formula, symmetry, case, functional, remark, substitution energy E_sub [eV]
ScBa2SbO6, Fm-3m, "P_O center, substituted fraction x = 1/24", BLYP, doubtful: it includes the strain energy of another functional's geometry, 7.08
InPdMg5, P4/mmm, "Ag_In center, substituted fraction x = 1/4", PBEsol, -, 0.20
Pd2Ge, P31m, "In substituting for Ge (site 1 of 2), 1 in 9", rev-vdW-DF2, doubtful: it includes the strain energy of another functional's geometry, 0.69
CaAg2In5, Immm, "Li substituting for Ag, 1 in 6", N12, doubtful: it includes the strain energy of another functional's geometry, -0.24